Simulation summary

Within vdW-DF-cx, the (110) surface of ScPdAg (space group I4mm) (9.7 Å film) (remark: doubtful: it includes the strain energy of another functional's geometry) is found to have a γ_surf of 1.4 J/m2.
Within DFT-HSE06, a (001) slab of tetragonal Rb₂SnSrTe₄ (space group #121) (film 19.9 angstroms in thickness) is found to have a γ_surf of 0.4 J/m2.
The (010) surface of MgCdZn3Te5 (space group Imm2) (8.8 Å film) was studied in DFT-HSE06, where its γ_surf equals 0.3 J/m2.
A (112̄0) slab of rhombohedral CaHgI₂ (space group #166) (film 19.7 angstroms in thickness) was studied in r2SCAN+SOC (remark: doubtful: it includes the strain energy of another functional's geometry), where its γ_surf equals 0.2 J/m2.